[RPBE] La3Ge2Si(010) slab (No. 63) (remark: on (010), with the saddle 0.06 eV below the gas): Ea(N2(g) dissociative adsorption, RPBE) = 0.00 eV
[DFT-HSE06] Li6Zr2O7 (C2/c): calculated band-gap energy = 5.71 eV
[r²SCAN+rVV10] Hg3TeS2 (No. 9): D_calc = 7.75 g cm⁻³, energy above the lowest-energy combination of other phases = 43 meV atom⁻¹, E_coh = 1.99 eV atom⁻¹
[r²SCAN+rVV10] Li2NdCuOSeS (No. 59): volume = 16.3 Å³/atom
[r²SCAN+rVV10, without spin-orbit coupling, averaged at 300 K, over all directions] La3CuSnSe7 (No. 173): mean hole effective mass mh* = 1.35 m0
[r²SCAN+rVV10, with faces that a learned potential relaxed and DFT didn't] La (No. 123): 5 nm particle formation energy from slabs optimized with a machine learning potential rather than DFT = 0.307 eV atom⁻¹
[DFT-HSE06] BiMoO4Cl (Pca21): calculated band-gap energy = 3.25 eV
[DFT-HSE06] Bi4Mo2O11(O2) (P1): calculated band-gap energy = 2.86 eV
[r²SCAN with the RPA's correction] L12 ScPt3 (Pm-3m): mean energy of a vacancy set including the random-phase approximation correction = 2.11 eV
[r²SCAN+rVV10, without spin-orbit coupling, averaged at 300 K, over all directions] lime (CaO): mean hole effective mass mh* = 1.39 m0
[DFT (LDA)] La5Sn3Se (No. 193): D_calc = 7.00 g cm⁻³, energy above the lowest-energy combination of other phases = -19 meV atom⁻¹, density of states at the Fermi level = 0.85 per eV per atom
[r²SCAN+rVV10] Cr3O5(023) slab (No. 63): WF = 4.89 eV